r2SCAN+rVV10 predicts that the removal of one surface atom as SrBr2(g) on TiO₂-terminated tetragonal SrTiO₃(001), initially bare, with 2.5 O per nm² each replaced by 2 Br (surface unit cell of 1.21 nm²) (remark: not checked against measurements; a rebuilt layer, which a real surface needn't reach; an upper bound) has a removal energy at the easiest site found, with any ligands taken from the surface of 4.40 eV.

RPBE//r2SCAN+rVV10 gives the removal of one surface atom as WF4(g) on bare W(100) following fluorine adsorption, 7.5 × 10¹⁴ cm⁻² F added (surface unit cell of 0.80 nm²) (remark: not checked against measurements; an upper bound; r2SCAN+rVV10's magnetism here may be an artefact) a removal energy at the easiest site found, with any ligands taken from the surface of 6.60 eV.

r2SCAN+rVV10 gives the removal of one surface atom as SiBr2(g) on initially bare Si(111), with adatoms and rest atoms (2×2), after adsorbing 2.6 Br per nm² (1.53 nm² cell) (remark: not checked against measurements; an upper bound) a removal energy at the easiest site found, with any ligands taken from the surface of 4.23 eV.

RPBE//r2SCAN+rVV10 gives the removal of one surface atom as Ru(g) on initially bare Ru(10-10), after adsorbing 17.4 S per nm² (0.92 nm² cell) (remark: not checked against measurements; a rebuilt layer, which a real surface needn't reach; an upper bound; r2SCAN+rVV10's magnetism here may be an artefact) a removal energy at the easiest site found, with any ligands taken from the surface of 6.14 eV.

RPBE//r2SCAN+rVV10 gives the removal of one surface atom as CCl4(g) on HCl-covered 4H-SiC(112̄0) (7.5 HCl per nm², starting from the bare surface) (surface unit cell of 1.07 nm²) (remark: not checked against measurements; an upper bound) a removal energy at the easiest site found, with any ligands taken from the surface of 11.20 eV.

rev-vdW-DF2//r2SCAN+rVV10 predicts that the removal of one surface atom as GeCl(g) on monolayer H-terminated Ge(110) (one H per top Ge atom) after adsorbing 0.7 HCl molecules per nm² (surface unit cell of 1.36 nm²) (remark: not checked against measurements; a rebuilt layer, which a real surface needn't reach; an upper bound) has a removal energy at the easiest site found, with any ligands taken from the surface of 3.90 eV.

r2SCAN+rVV10 gives the removal of one surface atom as ZrCl4(g) on bare m-ZrO₂(001) + 11.2 HCl(ads)/nm² in a rearranged geometry (surface unit cell of 1.07 nm²) (remark: not checked against measurements; a rebuilt layer, which a real surface needn't reach; an upper bound) a removal energy at the easiest site found, with any ligands taken from the surface of 1.40 eV.

rev-vdW-DF2//r2SCAN+rVV10 predicts that the removal of one surface atom as GaF3(g) on GaN(101̄0) terminated with one F per top Ga and one H per top N, after adsorption of 4.1 HF per nm² (surface unit cell of 0.99 nm²) (remark: not checked against measurements; a rebuilt layer, which a real surface needn't reach; an upper bound) has a removal energy at the easiest site found, with any ligands taken from the surface of 2.17 eV.

RPBE//r2SCAN+rVV10 gives the removal of one surface atom as InCl3(g) on initially bare In0.5Ga0.5As(110), after adsorbing 2.7 Cl per nm² (1.46 nm² cell) (remark: not checked against measurements; a rebuilt layer, which a real surface needn't reach; an upper bound; the alloy is an ordered stand-in) a removal energy at the easiest site found, with any ligands taken from the surface of 1.53 eV.

rev-vdW-DF2//r2SCAN+rVV10 predicts that the removal of one surface atom as CuBr(g) on clean (111) surface of Cu₂O following HBr adsorption to a coverage of 9.7 molecules/nm² (surface unit cell of 1.24 nm²) (remark: not checked against measurements; a rebuilt layer, which a real surface needn't reach; an upper bound) has a removal energy at the easiest site found, with any ligands taken from the surface of 2.35 eV.

HSE06//r2SCAN+rVV10 gives the removal of one surface atom as GaF(g) on initially bare GaAs(110), after adsorbing 17.7 F per nm² (1.35 nm² cell) (remark: not checked against measurements; a rebuilt layer, which a real surface needn't reach; an upper bound) a removal energy at the easiest site found, with any ligands taken from the surface of 4.00 eV.

rev-vdW-DF2//r2SCAN+rVV10 predicts that the removal of one surface atom as AuH(g) on initially bare Au(100), after adsorbing 0.7 H per nm² (1.34 nm² cell) (remark: not checked against measurements; an upper bound) has a removal energy at the easiest site found, with any ligands taken from the surface of 2.76 eV.

HSE06//r2SCAN+rVV10 predicts that the removal of one surface atom as TiF4(g) on anatase TiO₂(001) fluorinated with 4.7 terminal F nm⁻², with 1.6 O nm⁻² each exchanged for 2 F (surface unit cell of 1.28 nm²) (remark: not checked against measurements; a rebuilt layer, which a real surface needn't reach; an upper bound) has a removal energy at the easiest site found, with any ligands taken from the surface of 4.12 eV.

rev-vdW-DF2//r2SCAN+rVV10 gives the removal of one surface atom as H2O(g) on initially bare a-InGaZnO₄ with 6.0 HCl adsorbed per nm² (surface unit cell of 1.16 nm²) (remark: not checked against measurements; a rebuilt layer, which a real surface needn't reach; an upper bound; one patch of a glass that a learned potential made) a removal energy at the easiest site found, with any ligands taken from the surface of 0.76 eV.

rev-vdW-DF2//r2SCAN+rVV10 predicts that the removal of one surface atom as H2O(g) on initially bare rutile SnO2(110), after adsorbing 3.1 HBr per nm² (1.29 nm² cell) (remark: not checked against measurements; an upper bound; sensitive to the slab's thickness) has a removal energy at the easiest site found, with any ligands taken from the surface of 2.01 eV.

rev-vdW-DF2//r2SCAN+rVV10 gives the removal of one surface atom as CO2(g) on diamond (100) surface, initially bare with (2×1) symmetric dimers, with 7.9 × 10¹⁴ O atoms/cm² adsorbed (surface unit cell of 1.01 nm²) (remark: not checked against measurements; a rebuilt layer, which a real surface needn't reach; an upper bound; r2SCAN+rVV10's magnetism here may be an artefact) a removal energy at the easiest site found, with any ligands taken from the surface of 1.34 eV.

r2SCAN+rVV10 predicts that the removal of one surface atom as RhCl3(g) on initially bare Rh(100), after adsorbing 13.9 Cl per nm² (1.15 nm² cell) (remark: not checked against measurements; a rebuilt layer, which a real surface needn't reach; an upper bound; its electronic state is in doubt; r2SCAN+rVV10's magnetism here may be an artefact) has a removal energy at the easiest site found, with any ligands taken from the surface of 3.34 eV.

RPBE//r2SCAN+rVV10 predicts that the removal of one surface atom as H2O(g) on amorphous Si2N2O with 1.7 NH2, 3.4 OH and 3.4 NH per nm², after adsorbing 3.4 HF per nm² (1.18 nm² cell) (remark: not checked against measurements; a rebuilt layer, which a real surface needn't reach; an upper bound; one patch of a glass that a learned potential made; the starting surface has a lower form) has a removal energy at the easiest site found, with any ligands taken from the surface of 0.93 eV.

r2SCAN+rVV10 predicts that the removal of one surface atom as MoBr5(g) on bare Mo(211) following bromine adsorption, 12.4 × 10¹⁴ cm⁻² Br added (surface unit cell of 0.97 nm²) (remark: not checked against measurements; a rebuilt layer, which a real surface needn't reach; an upper bound; r2SCAN+rVV10's magnetism here may be an artefact) has a removal energy at the easiest site found, with any ligands taken from the surface of 1.43 eV.

RPBE//r2SCAN+rVV10 gives the removal of one surface atom as H2O(g) on initially bare amorphous HfO2, after adsorbing 15.1 HCl per nm² (1.20 nm² cell) (remark: not checked against measurements; a rebuilt layer, which a real surface needn't reach; an upper bound; one patch of a glass that a learned potential made) a removal energy at the easiest site found, with any ligands taken from the surface of 0.82 eV.

RPBE//r2SCAN+rVV10 predicts that the removal of one surface atom as H2O(g) on α-quartz SiO2(10-10) with 7.6 vicinal silanols per nm², after adsorbing 1.5 HCl per nm² (surface unit cell of 1.31 nm²) (remark: not checked against measurements; an upper bound) has a removal energy at the easiest site found, with any ligands taken from the surface of 0.68 eV.

HSE06//r2SCAN+rVV10 gives the removal of one surface atom as GaBr3(g) on rearranged form of bare β-Ga2O3(010), after adsorbing 7.3 HBr per nm² (1.37 nm² cell) (remark: not checked against measurements; a rebuilt layer, which a real surface needn't reach; an upper bound) a removal energy at the easiest site found, with any ligands taken from the surface of 0.70 eV.

r2SCAN+rVV10 gives the removal of one surface atom as Ta(g) on bare Ta(110) following chlorine adsorption, 9.8 × 10¹⁴ cm⁻² Cl added (surface unit cell of 0.92 nm²) (remark: not checked against measurements; an upper bound) a removal energy at the easiest site found, with any ligands taken from the surface of 9.05 eV.

r2SCAN+rVV10 gives the removal of one surface atom as AlCl3(g) on initially bare a-Al₂O₃ with 5.4 HCl adsorbed per nm² (surface unit cell of 1.11 nm²) (remark: not checked against measurements; a rebuilt layer, which a real surface needn't reach; an upper bound; one patch of a glass that a learned potential made) a removal energy at the easiest site found, with any ligands taken from the surface of 3.99 eV.